DFT results

compound	case	theory	remark	dissociation energy at 0 K [eV]
formation of the H⁺ fragment ion from gaseous SiH(OH)3⁺ by neutral loss of Si(OH)3	-	ωB97M-V//ωB97X-D3(BJ)	not checked against measurements	6.98
gas-phase dissociation Hacnac⁻ → CH3NHC(CH)CH3⁻ + CH3CO	parent molecule: 4-methylamino-3-penten-2-one	ωB97M-V//ωB97X-D3(BJ)	not checked against measurements; more diffuse functions might bind the anion more; the ion is at best metastable; a dipole-bound anion wouldn't show in this basis	3.35
the gas-phase dissociation SiOBr⁺ → SiBr⁺ + O	-	ωB97M-V//ωB97X-D3(BJ)	not checked against measurements	3.62
TeS2⁻(g) → TeS⁻(g) + S(g)	-	ωB97M-V//ωB97X-D3(BJ)	not checked against measurements	3.15
the gas-phase dissociation Sn(OH)(Me-amd)⁻ (rearranged) → Sn(Me-amd)⁻ (rearranged) + OH	Me-amd: N,N'-dimethylacetamidinato	ωB97M-V//ωB97X-D3(BJ)	not checked against measurements; a ground state's spin is unsure	4.09
gas-phase dissociation of the weakly bound complex ZnCl2(PH3)⁻ into ZnCl(PH3) and Cl⁻	-	ωB97M-V//ωB97X-D3(BJ)	not checked against measurements	1.85
the gas-phase dissociation InMe2Br⁻ → InMeBr⁻ + CH3	-	ωB97M-V//ωB97X-D3(BJ)	not checked against measurements	1.40
gas-phase dissociation RhCp(CO)(SMe2)⁻ → RhCp(SMe2)⁻ + CO	-	ωB97M-V//ωB97X-D3(BJ)	not checked against measurements; far from the other functionals	1.53
gas-phase fragmentation reaction [IrO(OH)2]⁺ → [OH]⁺ + IrO(OH)	-	ωB97M-V//ωB97X-D3(BJ)	not checked against measurements	6.59
gas-phase dissociation of the loosely bound Fe(CO)4(PH3)⁻ complex into Fe(CO)4⁻ and PH3	-	ωB97M-V//ωB97X-D3(BJ)	not checked against measurements; the double hybrid and the other functionals disagree	0.13
gas-phase dissociation Pd(allyl)H⁺ (rearranged) → Pd(allyl)⁺ + H	-	ωB97M-V//ωB97X-D3(BJ)	not checked against measurements; unsure, as CCSD(T) disagrees	2.39
loss of neutral AsH3 from MoCl5(AsH3)⁻ to form MoCl5⁻ in the gas phase	-	ωB97M-V//ωB97X-D3(BJ)	not checked against measurements; far from the other functionals	0.22
gas-phase dissociation Ta(NtBu)F2⁻ → TaF2⁻ + NtBu	-	ωB97M-V//ωB97X-D3(BJ)	not checked against measurements; a ground state's spin is unsure	5.88
gas-phase dissociation In(allyl)Me⁺ → In(allyl)⁺ + CH3	-	ωB97M-V//ωB97X-D3(BJ)	not checked against measurements	1.86
gas-phase dissociation Ga(iPr)2⁻ → Ga(iPr) + iPr⁻	-	ωB97M-V//ωB97X-D3(BJ)	not checked against measurements	2.45
the gas-phase dissociation MgH(tBu)⁺ → Mg(tBu) + H⁺	-	ωB97M-V//ωB97X-D3(BJ)	not checked against measurements	9.13
formation of the F⁺ fragment ion from gaseous C2F5CH2OH⁺ by neutral loss of CF3CFCH2OH	parent molecule: 2,2,3,3,3-pentafluoro-1-propanol	ωB97M-V//ωB97X-D3(BJ)	not checked against measurements	11.68
the gas-phase dissociation HfF4(NMe3)⁺ (in loosely held pieces) → HfF4⁺ + NMe3	-	ωB97M-V//ωB97X-D3(BJ)	not checked against measurements	6.52
gas-phase dissociation Mo(CF3)Cl5⁺ (rearranged) → MoCl5 + CF3⁺	-	ωB97M-V//ωB97X-D3(BJ)	not checked against measurements	2.27
gas-phase dissociation GeCl(OEt)⁻ → GeCl⁻ + OEt	-	ωB97M-V//ωB97X-D3(BJ)	not checked against measurements; a structure keeps a stray imaginary mode	3.41
breakup of the free negative ion WOCl2⁻ into WOCl and Cl⁻ fragments	-	ωB97M-V//ωB97X-D3(BJ)	not checked against measurements	3.11
gas-phase dissociation CrO2Me2⁻ → Cr(O)Me2 + O⁻	-	ωB97M-V//ωB97X-D3(BJ)	not checked against measurements; unsure, as CCSD(T) disagrees; the double hybrid and the other functionals disagree	5.92
loss of neutral O2CH from gas-phase Ca(O2CH)⁺ to give Ca⁺	-	ωB97M-V//ωB97X-D3(BJ)	not checked against measurements	5.38
gas-phase dissociation HfEt(NMe2)⁻ → HfEt + NMe2⁻	-	ωB97M-V//ωB97X-D3(BJ)	not checked against measurements; more diffuse functions might bind the anion more	3.58
gas-phase dissociation GaH(NMe3)⁺ → GaH⁺ + NMe3	-	ωB97M-V//ωB97X-D3(BJ)	not checked against measurements	2.31
gas-phase dissociation GaF3(NCMe)⁺ → GaF3 + MeCN⁺	NCMe: acetonitrile	ωB97M-V//ωB97X-D3(BJ)	not checked against measurements	1.27
gas-phase dissociation SnMeCl⁺ → SnMe⁺ + Cl	-	ωB97M-V//ωB97X-D3(BJ)	not checked against measurements	2.17
gas-phase dissociation ZnMeF⁻ → ZnF + CH3⁻	-	ωB97M-V//ωB97X-D3(BJ)	not checked against measurements; the ion is at best metastable; a dipole-bound anion wouldn't show in this basis	3.17
GeH2(GeH3)⁻(g) → GeH(GeH3)⁻(g) + H(g)	-	ωB97M-V//ωB97X-D3(BJ)	not checked against measurements	2.97
breakup of the free negative ion ReOF4⁻ into ReF4 and O⁻ fragments	-	ωB97M-V//ωB97X-D3(BJ)	not checked against measurements	7.53
RuOF⁻(g) → RuF⁻(g) + O(g)	-	ωB97M-V//ωB97X-D3(BJ)	not checked against measurements; a ground state's spin is unsure	5.71
breakup of the free negative ion MoI3⁻ into MoI2 and I⁻ fragments	-	ωB97M-V//ωB97X-D3(BJ)	not checked against measurements	2.62